Rh(CH₂CHCH₂)(CO)₂* + H* → Rh(CO)₂* + CH₃CHCH₂* on Rh(111) predosed to 9.9 H per nm², supercell area of 1.01 nm²
functional: harmonic transition-state theory on RPBE//rev-vdW-DF2
remark: the saddle has no imaginary mode on a rigid slab; the barrier may be too low, as DFT didn't follow the whole path; DFT didn't follow the whole path; the saddle is mainly another motion than the bond's breaking; may be too fast, as any rise to the separated fragments isn't counted
log10 of the forward rate coefficient in s⁻¹ per surface site at 200 °C, for unit coverages of the reactants: -3.1
log10 of the forward rate coefficient in s⁻¹ per surface site at 300 °C, for unit coverages of the reactants: -0.1
log10 of the forward rate coefficient in s⁻¹ per surface site at 400 °C, for unit coverages of the reactants: 2.0

MnP-type NiSi with Mn substituted on Si sites at the (101) twin boundary, solute concentration at the boundary of 1 atom/1.01 nm²
functional: RPBE
remark: not checked against measurements
impurity segregation energy at the most favourable site with respect to a substitutional lattice site in bulk NiSi (negative = exothermic): -0.36 eV

(101̄0) surface of AlN with one NH₂ group bonded to each outermost aluminum and one hydrogen atom to each outermost nitrogen, band of the Al-N stretch of NH2 bonded to Al (one mode per cell), 0.9 nm² surface cell
functional: PBEsol
harmonic wavenumber: 747 cm⁻¹

Cu (Fm-3m), ordered alloy with Ca on 1 of 16 Cu sites, neutral Cu15Ca cell of symmetry Im-3m, in tension along [110], other stresses relaxed
functional: r²SCAN
lateral strain normal to both the tensile axis and [001] at 1% elongation: 0.1 %
lateral strain normal to both the tensile axis and [001] at 2.5% elongation: 0.4 %
lateral strain normal to both the tensile axis and [001] at 3.8% elongation: 0.6 %
lateral strain normal to both the tensile axis and [001] at 4.4% elongation: 0.8 %
lateral strain normal to both the tensile axis and [001] at 5% elongation: 0.9 %
lateral strain normal to both the tensile axis and [001] at 6.1% elongation: 1.2 %

clean Ta(110) single-crystal surface, ordered monolayer of the sulfonic acid C6H6O3S (R-SO3H → RSO3* + ½ H2, R = phenyl), packing density 3.72 molecules/nm², 2 per supercell
functional: BEEF-vdW on rev-vdW-DF2 geometries
remark: not checked against measurements; a ring has leant over, and binds through its carbons
SAM formation energy per molecule vs the unfunctionalized surface and gas-phase precursor (negative if exothermic): -2.80 eV

bixbyite In₂O₃ (Ia3̄, #206), Al–Mo complex (Al_In–Mo_In), C1 geometry, q = +3
functional: PBEsol at r²SCAN's lattice
remark: the structure may be metastable in r2SCAN; further local modes may be missing
minimum Al-O bond distance at the defect site: 1.887 Å

Ge dangling bond (backed by two Ge and one Si) with B in place of the Ge near the interface of SiO2 on relaxed Si0.25Ge0.75(001), in the Si₀.₂₅Ge₀.₇₅, 0.5 Å away from interface 2
functional: HSE06
remark: one site in one model
net spin polarization N↑ − N↓ in charge state +2: 0.00 μB
shortest interatomic distance from the B atom to a bonded neighbour, Ge, charge state +2: 1.999 Å
atomic charge of B in the intrinsic atomic orbital basis, charge state +2: -0.06 e

In3AlAs4 (P-43m), Ag on In's site, an ordered alloy
functional: HSE06
remark: spin-orbit coupling matters here, and is left out; may be too deep; less sure for a partly filled d or f shell; a charge may not be stable
(−1/−2) CTL above the VBM: 0.76 eV
(−1/−2) CTL below the CBM: 0.28 eV